Calculated properties

At the r²SCAN level, xenotime-type ScAsO₄ shows a ΔH_f of -2.47 eV atom⁻¹.
According to r²SCAN, Y₂Ca₃Sb₄ in P4₁, #76 has a ΔH_f of -1.29 eV atom⁻¹.